Computed values

Rb2UAs2S6 in C2/m / DFT-HSE06 / calculated lowest direct bandgap 1.96 eV / calculated electronic band gap E_g with SOC included 1.59 eV / calculated min. direct gap (incl. SOC) 1.72 eV
berthierite (FeSb₂S₄) / DFT-HSE06 / calculated lowest direct bandgap 1.82 eV / calculated electronic band gap E_g with SOC included 1.74 eV
KPbCuCl6 in C2 / r2SCAN+rVV10 / calculated lowest direct bandgap 0.45 eV / calculated electronic band gap E_g with SOC included 0.35 eV
triclinic AlGaCdSe₃S in P1 / DFT-HSE06 / calculated lowest direct bandgap 3.03 eV / calculated electronic band gap E_g with SOC included 2.94 eV
orthorhombic Y-V-Pt-Sn compound YVPt₂Sn₂ in Pmn2₁ / DFT-HSE06 / calculated lowest direct bandgap 1.19 eV / calculated electronic band gap E_g with SOC included 0.79 eV / calculated min. direct gap (incl. SOC) 1.15 eV
monoclinic cobalt vanadium oxide Co₂V₂O₇ in C2/m / DFT-HSE06 / calculated lowest direct bandgap 2.64 eV
trigonal GaInSeS in P3̄m1 / DFT-HSE06 / calculated lowest direct bandgap 1.70 eV / calculated electronic band gap E_g with SOC included 1.70 eV
triclinic C₄H₁₀N₁₄O₃ in P1̄ / DFT-HSE06 / calculated lowest direct bandgap 3.56 eV / calculated electronic band gap E_g with SOC included 3.47 eV
CeHfF7 in P21 / DFT-HSE06 / calculated lowest direct bandgap 4.80 eV
Cu2CdGeTe2S2 in C2 / DFT-HSE06 / calculated lowest direct bandgap 1.05 eV / calculated electronic band gap E_g with SOC included 0.96 eV / calculated min. direct gap (incl. SOC) 0.96 eV
Mg3HgS4 in Pmn21 / DFT-HSE06 / calculated lowest direct bandgap 3.22 eV / calculated electronic band gap E_g with SOC included 3.21 eV / calculated min. direct gap (incl. SOC) 3.21 eV
orthorhombic barium indium selenide Ba₂In₂Se₅ in Pbca / DFT-HSE06 / calculated lowest direct bandgap 2.36 eV / calculated electronic band gap E_g with SOC included 2.29 eV